Simulation summary

r2SCAN gives a Ga atom (bonded to 4 O; to 6 O without the defect; 3.90 Å from the defect) at interstitial H (charge -1; as a hydroxyl; nearest metals Ga at 2.4 Å, Ga at 2.6 Å, Ga at 2.6 Å, Ga at 2.7 Å and Ga at 2.8 Å) in amorphous Ga2O3 (remark: not checked against measurements; a learned potential made the glass; metals trap two of the electrons; includes a lasting rearrangement of the glass; without the cell's charged background, about 0.2 eV higher per unit of positive charge; with the core hole its sign may differ) an initial-state gallium 1s core-electron binding energy minus its mean value in the film without defects of 0.45 eV and a Ga 1s binding energy shift without final-state effects, relative to the same atom in the absence of the defect of 0.35 eV.
r2SCAN predicts that a Ga atom (bonded to 4 O; 3.71 Å from the defect) at interstitial H (charge -1; as H on metal; nearest metals Ga at 1.5 Å, Ga at 2.7 Å, Ga at 2.8 Å, Ga at 2.9 Å and Ga at 3.1 Å) in a-In-Ga-O (cation ratio In:Ga = 1:5) (remark: not checked against measurements; a learned potential made the glass; usually not the lowest form at this charge; without the cell's charged background, about 0.2 eV higher per unit of positive charge; with the core hole its sign may differ) has an initial-state gallium 1s core-electron binding energy minus its mean value in the film without defects of 0.39 eV and a Ga 1s binding energy shift without final-state effects, relative to the same atom in the absence of the defect of -0.09 eV.